DFT results

Calculations on the (10-10) surface of NiRbBr3 (P63/mmc) (12.5 Å film) with HISS (remark: not the ground state; doubtful: it includes the strain energy of another functional's geometry) yield a surface formation energy of 0.09 J/m2.
Calculations on the (001) surface of TiCu2Li2S4 (I-42m) (11.2 Å film) with MACE-MPA-0 (machine-learned potential) yield a surface formation energy of 0.37 J/m2.
With r2SCAN meta-GGA, we obtain for the (110) surface of AgYSrSSe2 (Cmcm) (7.8 Å film) a surface formation energy of 0.69 J/m2.
With r2SCAN meta-GGA, we obtain for the (010) surface of Hf5C4N (Immm) (4.6 Å film) a surface formation energy of 1.98 J/m2.
With r2SCAN meta-GGA, we obtain for the (001) surface of RhLaSi2 (Cmcm) (6.3 Å film) (remark: doubtful: it includes the strain energy of another functional's geometry) a surface formation energy of 1.28 J/m2.
With DFT (PBEsol), we obtain for the (100) surface of BiSnAu2 (Pmmn) (8.8 Å film) a surface formation energy of 0.71 J/m2.
Calculations on the (10-10) surface of Mg2Si (P-62m) (6.1 Å film) with r2SCAN+rVV10 (remark: doubtful: it includes the strain energy of another functional's geometry) yield a surface formation energy of 1.10 J/m2.
With DFT-LDA, we obtain for the (100) surface of Y2Cu2O5 (C2/m) (5.7 Å film) (remark: doubtful: it includes the strain energy of another functional's geometry) a surface formation energy of 1.01 J/m2.
With HSE06 hybrid DFT, we obtain for the (100) surface of Sc6AlN7 (C2/m) (9.8 Å film) a surface formation energy of 1.93 J/m2.
Calculations on the (010) surface of Cu3AsSe4 (Pmn21) (13.4 Å film) with SevenNet-0 (machine-learned potential) yield a surface formation energy of 0.18 J/m2.
With HISS, we obtain for the (100) surface of Ni8Pt2Fe (C2/m) (18.5 Å film) (remark: doubtful: it includes the strain energy of another functional's geometry) a surface formation energy of 1.20 J/m2.
Calculations on the (100) surface of ZnMgO2 (P-4m2) (4.9 Å film) with PBEsol+D3(BJ) (remark: doubtful: it includes the strain energy of another functional's geometry) yield a surface formation energy of 1.57 J/m2.
Calculations on the (10-10) surface of CuAu2 (P-62m) (19.5 Å film) with vdW-DF-C09 (remark: doubtful: it includes the strain energy of another functional's geometry) yield a surface formation energy of 1.69 J/m2.
With AM05, we obtain for the (11-20) surface of AuNiPd2 (R-3m) (4.1 Å film) (remark: doubtful: it includes the strain energy of another functional's geometry) a surface formation energy of 1.93 J/m2.
Calculations on the (110) surface of Sc3Pd2Zn (P4/mmm) (9.3 Å film) with DFT-LDA (remark: doubtful: it includes the strain energy of another functional's geometry) yield a surface formation energy of 1.63 J/m2.
With DFT (PBEsol), we obtain for the (101) surface of Rb2PoCl6 (I4/m) (11.9 Å film) a surface formation energy of 0.05 J/m2.
With DFT (PBEsol), we obtain for the (100) surface of CaAuZn3 (I4mm) (8.1 Å film) a surface formation energy of 0.97 J/m2.
Calculations on the (010) surface of CsI2Br (Pnma) (13.1 Å film) with HISS+SOC (remark: doubtful: it includes the strain energy of another functional's geometry) yield a surface formation energy of 0.05 J/m2.
With MACE-MPA-0 (machine-learned potential), we obtain for the (11-20) surface of NiFe2Mn (P3m1) (7.3 Å film) a surface formation energy of 2.47 J/m2.
With r2SCAN+rVV10, we obtain for the (110) surface of elpasolite CrNaK2F6 (11.7 Å film) (remark: doubtful: it includes the strain energy of another functional's geometry) a surface formation energy of 0.61 J/m2.
With DFT (PBEsol), we obtain for the (11-20) surface of CsY2TlSe4 (P-6m2) (4.1 Å film) a surface formation energy of 0.42 J/m2.
With DFT (PBEsol), we obtain for the (11-20) surface of CuRu (P-6m2) (6.5 Å film) a surface formation energy of 2.36 J/m2.
Calculations on the (010) surface of Ti3Hf2Ge4 (P21/c) (10.3 Å film) with PET-OMAD-S (machine-learned potential) yield a surface formation energy of 2.17 J/m2.
Calculations on the (001) surface of InY2N (Cmcm) (7.2 Å film) with HSE06 hybrid DFT (remark: doubtful: it includes the strain energy of another functional's geometry) yield a surface formation energy of 0.98 J/m2.